Simulation summary

With PBEsol, we obtain for HfNbMn4 (space group P6_3mc) an enthalpy of formation of -0.19 eV per atom. With r2SCAN+rVV10, we obtain for Li2GaAlTe4 (space group I-4) an enthalpy of formation of -0.77 eV per atom.